SnSSe, 2D form / RPBE (remark: doubtful) / electron affinity 5.4 eV
BiSb5Te9, 2D form, uniaxial strain ε_yy = -1%, y in-plane and ⊥ shortest lattice vector / HSE06@PBE / electron affinity 4.1 eV
Sb2SeTe2, 2D form, biaxial strain ε_∥ = -0.5% / HSE06@PBE (remark: doubtful) / electron affinity 4.5 eV
SnGeSeTe, 2D form, uniaxial strain ε_yy = -0.8%, y in-plane and ⊥ shortest lattice vector / PBE+D3(BJ) (remark: doubtful) / electron affinity 3.4 eV
BiInSb2Te6, 2D form / DFT-r2SCAN (remark: doubtful) / electron affinity 4.5 eV
BiSbSeTe2, 2D form, biaxial strain ε_∥ = +2% / HSEsol / electron affinity 4.8 eV
GeSb2Se4, sheet / DFT (LDA) (remark: doubtful) / electron affinity 5.0 eV
WMoS4, 2D form, uniaxial Δa/a_0 = +1%, with a the shortest lattice vector / HSE06@PBE / electron affinity 3.7 eV
GaTe, sheet / PBEsol+SOC / electron affinity 3.8 eV
MoS2, 2D form, constrained to the MoSe2 lattice / DFT-PBEsol / electron affinity 4.8 eV
BiOI, 2D form, uniaxial Δa/a_0 = +1%, with a the shortest lattice vector / RPBE / electron affinity 4.4 eV
WSeTe, 2D form, +1% uniaxial strain along the shortest lattice vector, other dimensions fixed / HSE06@PBE / electron affinity 3.1 eV
ScTeCl, sheet, +1% uniaxial strain along a shortest lattice vector / r²SCAN+rVV10 / electron affinity 4.9 eV
SnYSbTe4, 2D form, constrained to the SnBiSbTe4 lattice / DFT-PBE (remark: doubtful) / electron affinity 5.3 eV
GaSe, 2D form / HSE06@PBE / electron affinity 3.3 eV
GeS, 2D form / DFT-PBEsol / electron affinity 3.3 eV